According to AM05, a (101)-oriented Cs1 H1 S1 surface (I4/m) (t_film = 6.0 Å) (remark: doubtful: it includes the strain energy of another functional's geometry) has an E_surf of 0.17 J/m2.

According to HSE06, a (110)-oriented half-Heusler LiMgN surface (t_film = 8.8 Å) has a mean nearest-neighbor separation of 2.090 Å, an extent of the slab's atomic coordinates along the surface normal of 7.452 Å and a minimum distance between any two atoms of 2.052 Å.

At the HSE03 level, a Sb substitutional on Bi in As2 Bi1 Sc4 (P2_1/m) (substitution level 1/4) shows a density of states N(E) averaged over approximately E_F ± 0.4 eV of 0.484 states/eV per atom.

At the PBEsol level, a Ti substitutional on Y in In1 Ni1 Y1 (P31m) (substitution level 1/9) shows a density of states N(E) averaged over approximately E_F ± 0.4 eV of 0.696 states/eV per atom.